Calculated properties

With r²SCAN+rVV10, we obtain for CsAlSn₄S₁₀ (P1̄) a magnetic moment of 0.0 μB per atom.
With HSE06 hybrid DFT, we obtain for Rb3S2F (P4/mmm) a calculated smallest valence-to-conduction band separation at the same k-point of 2.37 eV and a calculated energy gap including spin-orbit interaction of 2.35 eV.
With HSE06+D3, we obtain for Ti2SeS2 (C2/c) a density of 4.31 g/cm^3.
Calculations on GdNi₃O₆ (C2/m) with r²SCAN+U yield a shear elastic modulus of 71 GPa and a tensile modulus of 180 GPa.